DFT results

HSE06 predicts that vanadium (V, which isn't a vacancy) on Si's site in β-Si3N4 [P63/m] (charge -2, spin 3/2, about Cs symmetry, nucleus: V with 4 N at 1.98 to 2.00 Å, part of the defect and with the most spin) (remark: transition-metal guests' couplings missed their lab check; the orbital term is left out, and may be large) has an isotropic ⁵¹V hyperfine coupling a of -93.0 MHz and an axial ⁵¹V hyperfine coupling b (A∥ = a + 2b) of -17.4 MHz.

r2SCAN on HSE06 geometries gives vanadium replacing Si in zinc-blende Si₀.₅Ge₀.₅ (an ordered alloy, charge -1, spin 1, about Td symmetry, nucleus: V with 4 Ge at 2.47 Å, part of the defect and with the most spin) (remark: transition-metal guests' couplings missed their lab check; the orbital term is left out, and may be large) an isotropic ⁵¹V hyperfine coupling a of 44.9 MHz and an axial ⁵¹V hyperfine coupling b (A∥ = a + 2b) of 0.00 MHz.